With DFT (r2SCAN), we obtain for a substitutional Ge impurity at the N site (GeN) in beta-Si₃N₄ (on the N site with 3 Si neighbours at a mean 1.74 Å, net spin 1 μB at charge -2 and 0 μB at charge -3) (remark: it has rearranged away from the named sites; one charge is never the lowest (negative U)) a configuration-coordinate difference ΔQ between the q = -2 and q = -3 equilibrium geometries of 2.03 amu^½ Å and a largest shift in atomic position between the relaxed -2 and -3 charge states of 0.18 Å.

Calculations on an interstitial H atom complexed with a substitutional Ga impurity at the Si site (Hᵢ–Ga_Si) in quartz (SiO₂) (P3₂21, No. 154) (net spin 0 μB at charge 0 and 1 μB at charge -1) with DFT (r2SCAN) (remark: it has rearranged away from the named sites; one charge is never the lowest (negative U)) yield a configuration-coordinate difference ΔQ between the q = 0 and q = -1 equilibrium geometries of 8.59 amu^½ Å and a largest shift in atomic position between the relaxed 0 and -1 charge states of 0.86 Å.

Calculations on an interstitial H atom complexed with a substitutional Se dopant (Hᵢ–Se_Si) in Si (net spin 0 μB at charge +1 and 1 μB at charge 0) with DFT (r2SCAN) (remark: depends on the cell's size) yield a configuration-coordinate difference ΔQ between the q = +1 and q = 0 equilibrium geometries of 0.57 amu^½ Å and a largest shift in atomic position between the relaxed +1 and 0 charge states of 0.04 Å.

Calculations on an interstitial H atom (Hᵢ) in HfO₂ (Pca2₁, No. 29) (net spin 0 μB at charge +1 and 1 μB at charge 0) with hybrid DFT (HSE06) (remark: one charge is never the lowest (negative U)) yield a configuration-coordinate difference ΔQ between the q = +1 and q = 0 equilibrium geometries of 2.71 amu^½ Å and a largest shift in atomic position between the relaxed +1 and 0 charge states of 0.45 Å.

Calculations on Mo on Ge's site in diamond-cubic Ge (Fd-3m) (net spin 2 μB at charge 0 and 1 μB at charge -1) with DFT (r2SCAN) (remark: the spin is unsure; one charge would lose its carrier to a band) yield a configuration-coordinate difference ΔQ between the q = 0 and q = -1 equilibrium geometries of 1.15 amu^½ Å and a largest shift in atomic position between the relaxed 0 and -1 charge states of 0.05 Å.

Calculations on Re on Si's site in 4H-SiC (P63mc) (on the quasi-cubic site of Si, net spin 1 μB at charge +2 and 2 μB at charge +1) with hybrid DFT (HSE06) yield a configuration-coordinate difference ΔQ between the q = +2 and q = +1 equilibrium geometries of 0.58 amu^½ Å and a largest shift in atomic position between the relaxed +2 and +1 charge states of 0.06 Å.

Calculations on a substitutional Mn impurity at the Ga site (MnGa) in GaN (net spin 2 μB at charge +2 and 3 μB at charge +1) with DD-r²SCAN yield a configuration-coordinate difference ΔQ between the q = +2 and q = +1 equilibrium geometries of 1.35 amu^½ Å and a largest shift in atomic position between the relaxed +2 and +1 charge states of 0.16 Å.

With DFT (r2SCAN), we obtain for an interstitial H atom complexed with an O vacancy (Hᵢ–V_O) in ZnO (net spin 0 μB at charge +3 and 1 μB at charge +2, in a metastable form at charge +2) (remark: one charge is never the lowest (negative U); the pair isn't bound at some charges) a configuration-coordinate difference ΔQ between the q = +3 and q = +2 equilibrium geometries of 6.25 amu^½ Å and a largest shift in atomic position between the relaxed +3 and +2 charge states of 0.44 Å.

With hybrid DFT (HSE06), we obtain for H interstitial near the interfaces of HfO₂ on SiO₂ on Si(001) (0.2 Å into the amorphous SiO2 from interface 1, the upper (001) face of Si against SiO2, bonded to 2 Si at charge +1, bonded to 1 Si at charge -1) (remark: one site in one model; its depth differs with its charge; this method missed its lab check; includes rebonding) a configuration-coordinate difference ΔQ between the +1 and -1 charge states of 7.3 amu^½ Å.

Calculations on an In vacancy (VIn) in ZnGaInO₄ (P2/m, No. 10) (with its cations ordered, on the In site with 6 O neighbours at a mean 2.19 Å, net spin 1 μB at charge 0 and 2 μB at charge -1, in a metastable form at charge 0) with DD-r²SCAN (remark: may be a broken-symmetry spin state; one charge is never the lowest (negative U)) yield a configuration-coordinate difference ΔQ between the q = 0 and q = -1 equilibrium geometries of 3.50 amu^½ Å and a largest shift in atomic position between the relaxed 0 and -1 charge states of 0.22 Å.